Relaxed structures from a DFT study of atomic I adsorbed on Si-terminated MnP-type RhSi(011) (axes b < a < c) precovered with 4.4 PF3 per nm²

They can include metastable forms and reference structures, such as a clean host or a free molecule. Learned potentials proposed many of the starting structures, and made any amorphous part.

A slab (F21IP7Rh48Si48), relaxed in rev-vdW-DF2 with the first 48 atoms held:
125
Lattice="13.2151 0 0 -5.5688 11.9845 0 0 0 22.5" pbc="T T F"
Si 12.645 1.027 6
Si 5.431 1.414 6
Si 7.949 4.023 6
Si 0.735 4.41 6
Si 3.253 7.019 6
Si 9.255 7.406 6
Si -1.443 10.016 6
Si 4.559 10.403 6
Rh 10.353 0.718 6.726
Rh 1.421 2.201 6.726
Rh 5.657 3.714 6.726
Rh 9.94 5.197 6.726
Rh 0.961 6.71 6.726
Rh 5.244 8.194 6.726
Rh -3.735 9.707 6.726
Rh 0.548 11.19 6.726
Rh 3.475 0.243 6.992
Rh 7.711 1.756 6.992
Rh -1.221 3.239 6.992
Rh 3.015 4.752 6.992
Rh 7.298 6.235 6.992
Rh -1.681 7.748 6.992
Rh 2.602 9.231 6.992
Rh 6.838 10.744 6.992
Si 3.701 2.543 7.718
Si 9.702 2.93 7.718
Si -0.995 5.539 7.718
Si 5.006 5.926 7.718
Si 7.524 8.535 7.718
Si 0.31 8.922 7.718
Si 2.828 11.531 7.718
Si -4.386 11.918 7.718
Si 0.161 2.173 8.795
Si 6.162 2.559 8.795
Si 8.68 5.169 8.795
Si 1.466 5.556 8.795
Si 3.984 8.165 8.795
Si -3.23 8.552 8.795
Si -0.712 11.161 8.795
Si 5.289 11.548 8.795
Rh 6.848 0.35 9.521
Rh 11.084 1.863 9.521
Rh 2.152 3.346 9.521
Rh 6.388 4.859 9.521
Rh -2.544 6.343 9.521
Rh 1.692 7.856 9.521
Rh 5.975 9.339 9.521
Rh -3.004 10.852 9.521
Rh 4.213 1.403 9.728
Rh 8.453 2.914 9.732
Rh -0.48 4.399 9.729
Rh 3.755 5.906 9.726
Rh 8.034 7.392 9.719
Rh -0.934 8.909 9.728
Rh 3.349 10.395 9.736
Rh 7.58 11.914 9.73
Si 9.156 0.682 10.515
Si 1.892 1.105 10.511
Si 4.462 3.679 10.515
Si 10.413 4.093 10.504
Si -0.221 6.669 10.498
Si 5.701 7.109 10.54
Si 8.254 9.684 10.457
Si 1.028 10.088 10.507
Si 5.578 0.461 11.613
Si 11.701 0.758 11.629
Si 0.895 3.454 11.624
Si 7.014 3.766 11.621
Si 9.41 6.416 11.603
Si 2.355 6.764 11.625
Si -2.364 9.75 11.604
Si 4.753 9.399 11.67
Rh 3.295 0.17 12.209
Rh 7.716 1.573 12.221
Rh -1.398 3.163 12.208
Rh 3.037 4.566 12.229
Rh 7.102 6.16 12.189
Rh -1.652 7.539 12.18
Rh 2.434 9.164 12.215
Rh 6.817 10.548 12.2
Rh 8.839 8.578 12.47
Rh 0.667 1.145 12.814
Rh 5.029 2.586 12.837
Rh 9.187 4.156 12.811
Rh 0.33 5.576 12.827
Rh -0.228 10.111 12.83
Rh 4.13 11.575 12.819
Rh 4.524 7.174 12.869
Si -4.161 10.89 12.949
Si 9.937 1.94 12.999
Si 2.695 2.342 12.983
Si 5.261 4.941 12.992
Si -1.997 5.35 12.96
Si 0.572 7.917 12.963
Si 1.791 11.332 12.969
Si 6.608 8.339 13.245
P -0.961 9.941 14.93
P 0.163 1.074 14.984
P 5.232 1.999 14.975
P 8.72 4.378 14.976
P 0.372 5.141 15.011
P 3.955 7.05 15.021
P 4.163 11.147 15.007
I 8.002 8.294 15.415
F -1.752 8.652 15.39
F 6.027 0.714 15.47
F 2.485 7.325 15.546
F 11.944 1.391 15.577
F -0.666 4.118 15.636
F 7.41 5.039 15.556
F 3.126 10.123 15.633
F -1.944 10.996 15.583
F 3.905 1.749 15.805
F 1.65 4.642 15.788
F 9.766 5.25 15.789
F 4.199 5.681 15.789
F 5.44 10.668 15.796
F -5.146 11.72 15.788
F 9.35 0.382 15.935
F 1.006 2.003 15.941
F 8.752 3.113 15.924
F 5.877 3.015 15.99
F -0.001 6.354 15.953
F 4.704 7.958 16.07
F 0.132 9.928 16.068

A slab (F21IP7Rh48Si48), relaxed in rev-vdW-DF2 with the first 48 atoms held:
125
Lattice="13.2151 0 0 -5.5688 11.9845 0 0 0 22.5" pbc="T T F"
Si 12.645 1.027 6
Si 5.431 1.414 6
Si 7.949 4.023 6
Si 0.735 4.41 6
Si 3.253 7.019 6
Si 9.255 7.406 6
Si -1.443 10.016 6
Si 4.559 10.403 6
Rh 10.353 0.718 6.726
Rh 1.421 2.201 6.726
Rh 5.657 3.714 6.726
Rh 9.94 5.197 6.726
Rh 0.961 6.71 6.726
Rh 5.244 8.194 6.726
Rh -3.735 9.707 6.726
Rh 0.548 11.19 6.726
Rh 3.475 0.243 6.992
Rh 7.711 1.756 6.992
Rh -1.221 3.239 6.992
Rh 3.015 4.752 6.992
Rh 7.298 6.235 6.992
Rh -1.681 7.748 6.992
Rh 2.602 9.231 6.992
Rh 6.838 10.744 6.992
Si 3.701 2.543 7.718
Si 9.702 2.93 7.718
Si -0.995 5.539 7.718
Si 5.006 5.926 7.718
Si 7.524 8.535 7.718
Si 0.31 8.922 7.718
Si 2.828 11.531 7.718
Si -4.386 11.918 7.718
Si 0.161 2.173 8.795
Si 6.162 2.559 8.795
Si 8.68 5.169 8.795
Si 1.466 5.556 8.795
Si 3.984 8.165 8.795
Si -3.23 8.552 8.795
Si -0.712 11.161 8.795
Si 5.289 11.548 8.795
Rh 6.848 0.35 9.521
Rh 11.084 1.863 9.521
Rh 2.152 3.346 9.521
Rh 6.388 4.859 9.521
Rh -2.544 6.343 9.521
Rh 1.692 7.856 9.521
Rh 5.975 9.339 9.521
Rh -3.004 10.852 9.521
Rh 4.216 1.404 9.73
Rh 8.452 2.911 9.726
Rh -0.485 4.396 9.719
Rh 3.762 5.912 9.729
Rh 8.044 7.399 9.736
Rh -0.939 8.916 9.731
Rh 3.34 10.391 9.721
Rh 7.581 11.905 9.73
Si 9.159 0.681 10.517
Si 1.896 1.098 10.505
Si 4.472 3.674 10.502
Si 10.399 4.113 10.537
Si -0.265 6.684 10.459
Si 5.721 7.092 10.512
Si 8.285 9.67 10.511
Si 1.017 10.097 10.508
Si 5.592 0.456 11.625
Si 11.709 0.77 11.62
Si 0.894 3.422 11.605
Si 7.045 3.768 11.622
Si 2.34 6.755 11.604
Si 4.707 9.457 11.614
Si -2.379 9.747 11.63
Si 9.446 6.405 11.666
Rh 3.299 0.166 12.209
Rh 7.734 1.572 12.223
Rh -1.414 3.165 12.187
Rh 3.042 4.545 12.192
Rh 7.127 6.168 12.216
Rh -1.702 7.551 12.203
Rh 2.428 9.169 12.19
Rh 6.846 10.559 12.208
Rh 0.323 5.586 12.482
Rh 0.668 1.153 12.809
Rh 5.024 2.579 12.827
Rh 4.462 7.119 12.847
Rh 8.824 8.576 12.821
Rh -0.199 10.133 12.826
Rh 9.217 4.176 12.86
Si 0.539 7.899 12.927
Rh 4.158 11.58 12.851
Si 9.959 1.947 12.995
Si 2.694 2.356 12.975
Si 5.266 4.921 12.97
Si 6.484 8.338 12.971
Si -4.145 10.922 12.993
Si 1.828 11.332 12.991
Si -1.915 5.341 13.24
P 3.679 6.958 14.93
P 0.175 1.303 14.973
P 5.117 2.056 14.989
P 8.628 4.072 15.007
P 8.862 8.14 15.006
P -0.687 9.997 14.997
P 4.381 10.992 14.987
I -0.522 5.184 15.402
F 2.294 7.574 15.393
F 7.149 4.341 15.513
F 5.641 10.206 15.536
F 4.092 0.997 15.577
F 12.007 1.801 15.557
F 3.435 5.527 15.561
F 7.791 7.151 15.634
F -2.105 10.333 15.616
F 6.418 1.501 15.688
F -0.472 8.615 15.74
F 3.272 10.083 15.662
F 1.13 2.236 15.825
F 8.868 2.717 15.791
F -3.085 7.605 15.772
F 0.311 0.022 15.89
F 4.784 3.197 16.023
F 8.541 9.358 15.954
F 0.201 10.851 15.986
F 9.927 0.147 16.073
F 9.36 4.995 16.055
F 4.58 7.535 16.089

A slab (F21IP7Rh48Si48), relaxed in rev-vdW-DF2 with the first 48 atoms held:
125
Lattice="13.2151 0 0 -5.5688 11.9845 0 0 0 22.5" pbc="T T F"
Si 12.645 1.027 6
Si 5.431 1.414 6
Si 7.949 4.023 6
Si 0.735 4.41 6
Si 3.253 7.019 6
Si 9.255 7.406 6
Si -1.443 10.016 6
Si 4.559 10.403 6
Rh 10.353 0.718 6.726
Rh 1.421 2.201 6.726
Rh 5.657 3.714 6.726
Rh 9.94 5.197 6.726
Rh 0.961 6.71 6.726
Rh 5.244 8.194 6.726
Rh -3.735 9.707 6.726
Rh 0.548 11.19 6.726
Rh 3.475 0.243 6.992
Rh 7.711 1.756 6.992
Rh -1.221 3.239 6.992
Rh 3.015 4.752 6.992
Rh 7.298 6.235 6.992
Rh -1.681 7.748 6.992
Rh 2.602 9.231 6.992
Rh 6.838 10.744 6.992
Si 3.701 2.543 7.718
Si 9.702 2.93 7.718
Si -0.995 5.539 7.718
Si 5.006 5.926 7.718
Si 7.524 8.535 7.718
Si 0.31 8.922 7.718
Si 2.828 11.531 7.718
Si -4.386 11.918 7.718
Si 0.161 2.173 8.795
Si 6.162 2.559 8.795
Si 8.68 5.169 8.795
Si 1.466 5.556 8.795
Si 3.984 8.165 8.795
Si -3.23 8.552 8.795
Si -0.712 11.161 8.795
Si 5.289 11.548 8.795
Rh 6.848 0.35 9.521
Rh 11.084 1.863 9.521
Rh 2.152 3.346 9.521
Rh 6.388 4.859 9.521
Rh -2.544 6.343 9.521
Rh 1.692 7.856 9.521
Rh 5.975 9.339 9.521
Rh -3.004 10.852 9.521
Rh 4.19 1.379 9.73
Rh 8.454 2.916 9.743
Rh -0.48 4.4 9.728
Rh 3.758 5.912 9.733
Rh 8.035 7.399 9.724
Rh -0.93 8.92 9.744
Rh 3.348 10.394 9.732
Rh 7.583 11.903 9.734
Si 9.152 0.687 10.54
Si 1.886 1.1 10.543
Si 4.465 3.662 10.546
Si 10.42 4.094 10.503
Si -0.23 6.674 10.52
Si 5.708 7.105 10.513
Si 8.257 9.668 10.517
Si 1.05 10.092 10.455
Si 5.606 0.604 11.598
Si 11.723 0.782 11.622
Si 0.91 3.479 11.62
Si 7.018 3.784 11.63
Si 9.414 6.474 11.618
Si 2.31 6.785 11.632
Si 4.719 9.475 11.64
Si -2.433 9.732 11.565
Rh -1.375 3.18 12.219
Rh 3.036 4.599 12.225
Rh 7.133 6.207 12.205
Rh -1.673 7.555 12.219
Rh 2.425 9.176 12.228
Rh 6.847 10.581 12.234
Rh 3.354 0.212 12.301
Rh 7.723 1.604 12.274
Rh -0.222 10.144 12.526
Rh 9.196 4.161 12.803
Rh 0.34 5.609 12.824
Rh 4.492 7.171 12.843
Rh 8.848 8.612 12.846
Rh 4.132 11.601 12.842
Rh 0.703 1.172 12.856
Si 1.779 11.356 12.945
Si 9.97 1.951 13
Si 2.708 2.41 13.033
Rh 5.038 2.658 12.964
Si 5.265 4.971 12.986
Si -1.992 5.354 12.957
Si 0.534 7.981 13.023
Si 6.524 8.364 13.014
Si -4.142 10.943 12.984
I -1.551 10.915 14.761
P 8.637 4.215 14.946
P 0.097 1.089 14.994
P 0.474 5.157 15.001
P 4.055 7.081 15.023
P 9.153 8.258 15.04
P 4.141 11.159 15.034
P 5.14 2.274 15.178
F 7.342 4.956 15.446
F -0.948 2.09 15.628
F 1.373 4.013 15.63
F 7.121 11.737 15.57
F 3.571 5.725 15.685
F -2.699 7.74 15.656
F 3.038 8.043 15.748
F 5.014 10.04 15.731
F 2.756 10.801 15.727
F 8.436 2.87 15.758
F -0.854 4.818 15.795
F 6.137 1.254 15.86
F 9.66 4.883 15.944
F 0.92 6.342 15.947
F 8.189 7.311 15.853
F 10.066 0.371 16.003
F 3.817 1.869 15.954
F 5.293 7.309 15.977
F -4.265 9.516 15.983
F 1.223 1.241 16.084
F 5.447 3.509 16.11

A slab (F21P7Rh48Si48), relaxed in rev-vdW-DF2 with the first 48 atoms held:
124
Lattice="13.2151 0 0 -5.5688 11.9845 0 0 0 22.5" pbc="T T F"
Si 12.645 1.027 6
Si 5.431 1.414 6
Si 7.949 4.023 6
Si 0.735 4.41 6
Si 3.253 7.019 6
Si 9.255 7.406 6
Si -1.443 10.016 6
Si 4.559 10.403 6
Rh 10.353 0.718 6.726
Rh 1.421 2.201 6.726
Rh 5.657 3.714 6.726
Rh 9.94 5.197 6.726
Rh 0.961 6.71 6.726
Rh 5.244 8.194 6.726
Rh -3.735 9.707 6.726
Rh 0.548 11.19 6.726
Rh 3.475 0.243 6.992
Rh 7.711 1.756 6.992
Rh -1.221 3.239 6.992
Rh 3.015 4.752 6.992
Rh 7.298 6.235 6.992
Rh -1.681 7.748 6.992
Rh 2.602 9.231 6.992
Rh 6.838 10.744 6.992
Si 3.701 2.543 7.718
Si 9.702 2.93 7.718
Si -0.995 5.539 7.718
Si 5.006 5.926 7.718
Si 7.524 8.535 7.718
Si 0.31 8.922 7.718
Si 2.828 11.531 7.718
Si -4.386 11.918 7.718
Si 0.161 2.173 8.795
Si 6.162 2.559 8.795
Si 8.68 5.169 8.795
Si 1.466 5.556 8.795
Si 3.984 8.165 8.795
Si -3.23 8.552 8.795
Si -0.712 11.161 8.795
Si 5.289 11.548 8.795
Rh 6.848 0.35 9.521
Rh 11.084 1.863 9.521
Rh 2.152 3.346 9.521
Rh 6.388 4.859 9.521
Rh -2.544 6.343 9.521
Rh 1.692 7.856 9.521
Rh 5.975 9.339 9.521
Rh -3.004 10.852 9.521
Rh 4.213 1.405 9.733
Rh 8.451 2.905 9.726
Rh -0.481 4.398 9.735
Rh 3.758 5.911 9.735
Rh 8.035 7.395 9.723
Rh -0.934 8.907 9.724
Rh 3.345 10.392 9.731
Rh 7.572 11.908 9.738
Si 9.163 0.68 10.53
Si 1.889 1.103 10.524
Si 4.456 3.678 10.505
Si 10.408 4.087 10.52
Si -0.22 6.67 10.5
Si 5.715 7.101 10.516
Si 8.245 9.697 10.464
Si 1.024 10.088 10.51
Si 5.589 0.457 11.609
Si 11.699 0.789 11.649
Si 0.899 3.446 11.63
Si 7.05 3.773 11.614
Si 9.427 6.438 11.605
Si 2.33 6.761 11.625
Si 4.735 9.454 11.645
Si -2.351 9.766 11.598
Rh 3.305 0.176 12.225
Rh 7.73 1.585 12.235
Rh -1.392 3.179 12.237
Rh 3.034 4.554 12.232
Rh 7.13 6.167 12.223
Rh -1.639 7.559 12.182
Rh 2.431 9.177 12.22
Rh 6.829 10.579 12.276
Rh 8.844 8.607 12.466
Rh 0.675 1.15 12.824
Rh 5.042 2.579 12.812
Rh 0.348 5.59 12.833
Rh 4.502 7.149 12.791
Rh -0.222 10.134 12.838
Rh 4.144 11.604 12.846
Rh 9.205 4.203 12.854
Si 5.264 4.925 12.947
Si 2.709 2.342 13.014
Si -1.972 5.368 12.955
Si 0.568 7.937 12.986
Si 6.571 8.338 13.018
Si -4.124 10.89 12.981
Si 1.808 11.339 12.981
Si 9.928 1.979 13.053
P 5.446 2.047 14.929
P -1.011 10.016 14.924
P 0.223 1.073 15.004
P 8.792 4.76 14.982
P 0.425 5.184 15.02
P 4.067 7.062 14.979
P 4.215 11.181 15.033
F -2.003 8.854 15.331
F 6.099 0.683 15.426
F 9.76 5.91 15.508
F 12.028 1.412 15.64
F 7.463 5.397 15.559
F 2.669 7.399 15.637
F -1.831 11.195 15.592
F -0.606 4.181 15.689
F 3.203 10.153 15.691
F 6.394 2.996 15.76
F 1.717 4.696 15.782
F 4.335 5.701 15.756
F 5.514 10.709 15.791
F -5.083 11.707 15.794
F 1.108 1.988 15.941
F 4.23 2.063 15.941
F 0.082 6.425 15.94
F 4.97 7.965 15.913
F 9.419 0.424 15.963
F 9.077 3.728 16.143
F 0.046 9.814 16.077
